Formula, Symmetry, Method, Remark, TiNb4C4–TiTa4C4 mixing energy (I4/m endmembers as reference) [meV per atom]
monoclinic titanium tantalum niobium carbide TiTa2Nb2C4, Cm, LAK, doubtful: it includes the strain energy of another functional's geometry, -0.624